Calculated properties

At the LDA level, a (010)-oriented surface of orthorhombic TiMo₃ [Immm] (8.8 Å thick) shows a density of states within about 0.2 eV of the Fermi level of 1.017 states/eV per atom.
According to r²SCAN, tetragonal Co₄NiAl₅ [P4/mmm] has a density of states within about 0.2 eV of the Fermi level of 0.499 states/eV per atom.
According to WC, a (101̄0)-oriented surface of hexagonal Ca₃Au₂AgIn₃ [P6̄2m] (6.8 Å thick) (remark: doubtful) has a density of states within about 0.2 eV of the Fermi level of 0.513 states/eV per atom.
According to r2SCAN+SOC, tetragonal HfTa₂Al₂ [P4/mbm] has a density of states within about 0.2 eV of the Fermi level of 0.495 states/eV per atom.